First-principles data

bare Si(100) p(2×2) surface with tilted dimers, surface Si atom (bonded to 3 Si, and to Ta of the adsorbate; 0.2 Å below the adsorbate-free surface's top heavy atom) beside intact adsorbed Ta(NtBu)(NEt2)3, 0.42 nm⁻² coverage; PBEsol ΔSCF on r²SCAN+rVV10 geometries (remark: its lab check passed, but had no case like this; at best metastable, as a reacted form is lower); Si 2p3/2 binding energy (referenced to the vacuum level of the adsorbate-free surface, calibrated to one measured line) 103.79 eV; silicon 2p3/2 core-electron binding energy shift (ΔCEBE) from the same level in the substrate -0.55 eV
clean NiSi(010) slab (Miller indices referred to the Pnma cell with b shortest), surface Si atom (bonded to 4 Ni and Si, and to N of the adsorbate; 0.1 Å above the adsorbate-free surface's top heavy atom; one of 2 alike) beside reacted Ta(NMe2)5 (split into C8H24N4Ta (on Ni and Si) and C2H6N (on Ni and Si)), 0.44 nm⁻² coverage; r²SCAN ΔSCF on r²SCAN+rVV10 geometries (remark: its lab check passed, but had no case like this; the thin slab distorts; the surface is metastable, as it has a lower form; other products may be lower); Si 2p3/2 binding energy (referenced to the Fermi level, calibrated to one measured line) 99.88 eV; silicon 2p3/2 core-electron binding energy shift (ΔCEBE) from the same level in the substrate 0.31 eV; Si 2p3/2 CLS in the initial-state approximation, relative to the substrate peak 0.28 eV; final-state relaxation term in BE(Si 2p3/2) − BE(substrate Si 2p3/2) 0.03 eV
Si0.5Ge0.5(100)-(2×1), with one Cl on each dimer atom, surface Si atom (bonded to Cl and 2 Ge, and to O of the adsorbate; 1.7 Å below the adsorbate-free surface's top heavy atom) beside reacted N2O (split into N2 (with no bond to the surface) and O (on Si)), coverage 0.82 per nm²; HSE06 ΔSCF on r²SCAN+rVV10 geometries (remark: one random arrangement of the alloy; other products may be lower); Si 2p3/2 binding energy (referenced to the vacuum level of the adsorbate-free surface, calibrated to one measured line) 106.99 eV; silicon 2p3/2 core-electron binding energy shift (ΔCEBE) from the same level in the substrate 1.55 eV
bare β-Si3N4(0001), surface Si atom (bonded to 3 N, and to F of the adsorbate; 0.4 Å below the adsorbate-free surface's top heavy atom; one of 2 alike) beside reacted SiF4 (split into F3Si (on N and Si) and F (on Si)), coverage 0.67 per nm²; HSE06 ΔSCF on r²SCAN+rVV10 geometries (remark: its lab check passed, but had no case like this; the surface is metastable, as it has a lower form; other products may be lower); Si 2p3/2 binding energy (referenced to the vacuum level of the adsorbate-free surface, calibrated to one measured line) 107.73 eV; silicon 2p3/2 core-electron binding energy shift (ΔCEBE) from the same level in the substrate 0.91 eV
a-HfO<sub>2</sub> with F coverage of 6.7 nm⁻², Si atom (in Cl5Si2; bonded to 2 Cl and Si, and to F of the surface) of reacted Si2Cl6 (split into Cl5FSi2 (with F from the slab, on Hf) and Cl (on Hf)), 0.84 nm⁻² coverage; r²SCAN ΔSCF on r²SCAN+rVV10 geometries (remark: its lab check passed, but had no case like this; one small patch, and a learned potential made the glass; the surface is metastable, as it has a lower form; other products may be lower); Si 2p3/2 binding energy (referenced to the vacuum level of the adsorbate-free surface, calibrated to one measured line) 109.37 eV
dried amorphous SiO<sub>2</sub> surface with strained, exposed Si and a free OH density of 1.4 nm⁻², surface Si atom (bonded to 4 O, and to N of the adsorbate; 1.0 Å below the adsorbate-free surface's top heavy atom) beside intact adsorbed Sn(NMe2)4, 0.69 nm⁻² coverage; r²SCAN ΔSCF on r²SCAN+rVV10 geometries (remark: its lab check passed, but had no case like this; one small patch, and a learned potential made the glass; the surface is metastable, as it has a lower form); Si 2p3/2 binding energy (referenced to the vacuum level of the adsorbate-free surface, calibrated to one measured line) 108.57 eV; silicon 2p3/2 core-electron binding energy shift (ΔCEBE) from the same level in the substrate -0.24 eV; Si 2p3/2 CLS in the initial-state approximation, relative to the substrate peak 0.26 eV; final-state relaxation term in BE(Si 2p3/2) − BE(substrate Si 2p3/2) -0.50 eV